Simulation summary

Calculations on the reaction [C7H17NO2Si]H* + MoCl5 → [C7H17NO2Si]MoCl4* + HCl at a full inhibitor layer of (3-aminopropyl)triethoxysilane (bound by APTES + H* → SiC7H18NO2* + C2H6O; 1.4 per nm²), less one molecule per cell, on amorphous SiO2 with 4.1 OH per nm² (1.45 nm² cell, gas at 10 Pa) with transition-state theory on HSE06-D3(BJ)//r²SCAN+rVV10 (remark: not checked against measurements; an unconfirmed saddle; one patch of a glass that a learned potential made; the separated products may be too high; the slab has a lower form; with estimated vibrations) yield a lg(r_net / s⁻¹) per site, competing pathways excluded, T = 250 °C of -1.9, a lg(r_net / s⁻¹) per site, competing pathways excluded, T = 400 °C of -1.0 and a lg(r_net / s⁻¹) per site, competing pathways excluded, T = 550 °C of -1.0.